First-principles data

Formula	Space group	System	Functional	Remark	Result
Cd3Ga2SnO8	Cm	+2.4% biaxial strain in the (001) plane, other dimensions held	DFT (LDA)	doubtful	hole eff. mass (directional harmonic avg.) 1.558 m_e
orthorhombic Pb2BiTaO6	Amm2, No. 38	+2.25% shear deformation between [001] and [100]	rSCAN	-	hole eff. mass (directional harmonic avg.) 0.643 m_e; E(ε) − E(0) -0.191 meV/atom; tangential stress -0.114 GPa
monoclinic Ga3AlN4	Cm, No. 8	-	WC	-	hole eff. mass (directional harmonic avg.) 0.481 m_e
monoclinic Cd6TeS3Se2	Cm, No. 8	(001) plane strained biaxially by -0.5%	DFT-PBE	doubtful	hole eff. mass (directional harmonic avg.) 0.254 m_e
orthorhombic vanadium pentoxide (V2O5)	Pmmn, No. 59	uniaxial strain ∥ [100]: +2%	DFT (LDA)	-	hole eff. mass (directional harmonic avg.) 1.767 m_e; E(ε) − E(0) 3.172 meV/atom; uniaxial normal stress (compression negative) 4.323 GPa
rhombohedral KSn4P3O12	R3c, No. 161	(0001) plane strained biaxially by +2.4%	DFT-PBEsol	doubtful: the cells may differ in a second way, such as a distortion that only some of them made, so their differences needn't come from the stated change	hole eff. mass (directional harmonic avg.) 2.078 m_e
orthorhombic sodium lanthanum titanate (NaLaTi2O6)	Amm2, No. 38	+3.6% shear deformation between [010] and [001]	AM05	doubtful	hole eff. mass (directional harmonic avg.) 1.313 m_e
monoclinic zirconia	-	(001) plane strained biaxially by +3%, remaining dimensions unchanged	DFT (LDA)	-	hole eff. mass (directional harmonic avg.) 2.154 m_e
Ga2SeS	-	two-dimensional (2D) nanosheet, +1% in-plane biaxial strain	DFT (LDA)	doubtful	hole eff. mass (directional harmonic avg.) 2.922 m_e
tetragonal Na2Li2OI2	I4/mmm, No. 139	-	DFT-PBEsol	doubtful	hole eff. mass (directional harmonic avg.) 0.940 m_e
monoclinic YLuSi2O7	C2/m, No. 12	-	BLYP	doubtful	hole eff. mass (directional harmonic avg.) 2.777 m_e
rhombohedral Ge4SnSiN8	R3m, No. 160	(0001) plane strained biaxially by -1%	DFT-r2SCAN	-	hole eff. mass (directional harmonic avg.) 0.711 m_e; E(ε) − E(0) 3.952 meV/atom; average in-plane stress (σxx + σyy)/2 (tensile > 0) -6.346 GPa
SnGe2N4	Imma	+2% biaxial strain in the (001) plane	r²SCAN+rVV10	-	hole eff. mass (directional harmonic avg.) 0.704 m_e; E(ε) − E(0) 10.03 meV/atom; average in-plane stress (σxx + σyy)/2 (tensile > 0) 7.075 GPa
cubic perovskite cesium magnesium fluoride	-	-	DFT-r2SCAN	-	hole eff. mass (directional harmonic avg.) 1.303 m_e
monoclinic Ge3Si3N8	C2, No. 5	-	DFT-PBE	doubtful	hole eff. mass (directional harmonic avg.) 1.476 m_e
monoclinic W2Mo2S7Se	Cm, No. 8	(100) plane strained biaxially by -2.4%	GFN1-xTB (tight binding)	-	hole eff. mass (directional harmonic avg.) 1.055 m_e
orthorhombic HfWO5	Pmn21, No. 31	-	DFT-PBEsol	doubtful	hole eff. mass (directional harmonic avg.) 1.433 m_e
tetragonal hafnium titanate (HfTiO4)	P4/nbm, No. 125	(001) plane strained biaxially by -2.4%, remaining dimensions unchanged	DFT-PBEsol	doubtful	hole eff. mass (directional harmonic avg.) 2.342 m_e; E(ε) − E(0) 21.70 meV/atom
AsPN2Cl4	Cm	+3% uniaxial strain along [010]	PBE+D3(BJ)	doubtful	hole eff. mass (directional harmonic avg.) 3.488 m_e
orthorhombic In2Ga2P3As	Pmm2, No. 25	+2% [100] uniaxial strain, lateral dimensions fixed	DFT-PBEsol	-	hole eff. mass (directional harmonic avg.) 0.105 m_e; E(ε) − E(0) 3.468 meV/atom; uniaxial normal stress (compression negative) 2.444 GPa
rhombohedral ScGaO3	R3c, No. 161	-	DFT-PBE	-	hole eff. mass (directional harmonic avg.) 2.026 m_e
monoclinic Hf2ZrS6	C2/m, No. 12	-	GLLB-SC	-	hole eff. mass (directional harmonic avg.) 0.723 m_e
rhombohedral InScGaAlO6	R3, No. 146	uniaxial strain ∥ [0001]: +0.75%	DFT-PBEsol	doubtful	hole eff. mass (directional harmonic avg.) 3.760 m_e
trigonal InAl2Sb3	P3m1, No. 156	-	DFT-PBEsol	-	hole eff. mass (directional harmonic avg.) 0.113 m_e; Voigt–Reuss–Hill shear modulus 25.81 GPa; Hill Young's modulus EH 66.03 GPa; C11 88.90 GPa; C12 32.68 GPa